First-principles data

Crystal & Space group & Case & Functional & Remark & ΔE$_{f}$ [eV per atom] \\
\hline
Ag4 Mg1 Ti1 & Cmmm & - & r2SCAN+SOC & - & -0.05 \\
Al2 Se4 Zn1 & R3m & - & vdW-DF3-opt2 & doubtful: it includes the strain energy of another functional's geometry & -0.74 \\
Tl2TeCl4Br2 & I4/mmm & - & OFR2 & - & -0.87 \\
Mg1 S4 V2 & Fd$\bar{3}$m & - & PBEsol & - & -1.01 \\
PbGe8Si3 & P3m1 & - & MACE-MPA-0 (machine-learned potential) & - & 0.10 \\
Mo1 Ti3 & Immm & - & LDA & doubtful: it includes the strain energy of another functional's geometry & -0.06 \\
ZrPt2Sn & P42/mmc & - & r2SCAN+SOC & - & -0.66 \\
Ba1 Fe1 P2 Pt1 & F222 & - & r2SCAN & - & -0.87 \\
Cd1 O5 Rh1 Sr2 & Immm & - & HSE06 & doubtful: it includes the strain energy of another functional's geometry & -1.60 \\
La2 N1 P1 & P4/nmm & - & HSE06 & doubtful: it includes the strain energy of another functional's geometry & -1.47 \\
Mo1 N3 Ti1 Zr1 & I4mm & - & SCAN & doubtful: it includes the strain energy of another functional's geometry & -1.36 \\
C1 Ge3 Sn6 & R3m & - & r2SCAN & - & 0.35 \\
Pt1 Ti1 & P4/nmm & - & r2SCAN & - & -0.85 \\
Au1 Ba1 Cd1 Ge2 & I$\bar{4}$m2 & - & LAK & doubtful: it includes the strain energy of another functional's geometry & -0.39 \\
Pb4CdSe5 & R-3m & - & r2SCAN & - & -0.67 \\
Al2 Fe8 Si1 & C2/m & spins ferromagnetic & r2SCAN & doubtful: it includes the strain energy of another functional's geometry & -0.09 \\
Ag1 Au3 Cr2 Pt2 & Fmmm & - & rVV10 & doubtful: it includes the strain energy of another functional's geometry & 0.06 \\
Au1 Ca1 Zn1 & Pnma & - & HSE06 & - & -0.60 \\
Cu1 In1 Mg2 S4 & I$\bar{4}$2m & - & r2SCAN & - & -1.14 \\
Fe2 Ni4 S3 Se1 & Cm & - & r2SCAN+rVV10 & - & -0.27 \\
Se1 Sn3 Te5 Zn3 & P2/m & - & LDA & doubtful: it includes the strain energy of another functional's geometry & -0.18 \\
MgCu2SiTe3S & Pc & - & r2SCAN & - & -0.44 \\
EuCoRh4P2 & Immm & - & PBEsol & - & -0.78 \\
NiZnAs & F-43m & - & mBEEF & - & -0.29 \\
Co5 Ni1 Pt4 & P3m1 & - & MS-B86bl & doubtful: it includes the strain energy of another functional's geometry & -0.04 \\
LaCo2B2 & I4/mmm & - & HSE06 & doubtful: it includes the strain energy of another functional's geometry & -0.29 \\
As1 Ba2 Bi1 Hg1 & Cmc2$_{1}$ & - & MACE-MPA-0 (machine-learned potential) & - & -0.81 \\
Ga1 In3 O8 Sr2 & R$\bar{3}$m & - & HSE06 & - & -2.00 \\
CoNi5Cu4 & P4/mmm & - & PBEsol & - & 0.03 \\
ordered HgSe$_{0.2}$Te$_{0.8}$ & I$\bar{4}$m2 & - & vdW-DF2 & - & -0.10 \\
Cu1 F2 Sn2 Te2 & P$\bar{4}$m2 & - & PBEsol & - & -0.95 \\
Cu7 Zn1 & Fm$\bar{3}$m & - & SevenNet-0 (machine-learned potential) & - & -0.02 \\